Bi2 Ca1 Sn2 (101̄1) surface (space group No. 166), 11.6 Å film
functional: r²SCAN
vacuum work function: 4.31 eV

Hf2Ta2NbC5 (space group I4/mmm), neutral Ta vacancy, 50-atom cell
functional: GGA-PBEsol
electronic DOS in a window of about ±0.4 eV centered on the Fermi energy: 0.246 states/eV per atom

Au3 Ge1 Sb1 (1 0 0) surface (space group No. 2), 8.5 Å film
functional: GGA-PBEsol
electronic DOS in a window of about ±0.2 eV centered on the Fermi energy: 0.358 states/eV per atom

Au5 Cr3 (space group No. 65)
functional: r²SCAN+rVV10
remark: not the ground state
net magnetization: 1.60 μB/atom